First-principles data

Task: estimate the HSE06 result for wurtzite-structure GaN with 33.3% of its cation sites occupied by La (stress-free, one quasi-random Ga32La16N48 cell, single domain) (remark: not checked against measurements).
Answer: piezoelectric constant e33 0.98 C/m², piezoelectric constant e31 -0.92 C/m², piezoelectric constant e15 -0.60 C/m² and piezoelectric constant e31,f of a clamped film -1.38 C/m²

Task: estimate the r2SCAN result for wurtzite AlN with 25% Zn and 25% Si on the cation sublattice (stress-free, one quasi-random Al24Zn12Si12N48 cell, single domain) (remark: not checked against measurements).
Answer: piezoelectric constant e33 1.04 C/m², piezoelectric constant e31 -0.44 C/m², piezoelectric constant e15 -0.28 C/m² and piezoelectric constant e31,f of a clamped film -0.71 C/m²

Task: estimate the r2SCAN+rVV10 result for anion-doped polar o-Hf0.5Zr0.5O2 with 3.12% of the anion sites occupied by N and 1.56% of the O sites vacant as charge compensation (stress-free, one quasi-random Hf16Zr16O61N2 cell, single domain, axis 1 the long one and 3 along the polarization as counted from fluorite) (remark: not checked against measurements).
Answer: piezoelectric constant e33 -1.16 C/m², piezoelectric constant e31 -1.31 C/m², piezoelectric constant e32 -1.45 C/m², piezoelectric constant e15 -0.17 C/m² and piezoelectric constant e24 0.66 C/m²

Task: estimate the HSE06 result for wurtzite-structure Al0.75Sc0.25N with 12.5% of its cation sites occupied by Gd (stress-free, one quasi-random Al30Sc12Gd6N48 cell, single domain) (remark: not checked against measurements).
Answer: piezoelectric constant e33 2.47 C/m², piezoelectric constant e31 -0.72 C/m², piezoelectric constant e15 -0.29 C/m² and piezoelectric constant e31,f of a clamped film -2.21 C/m²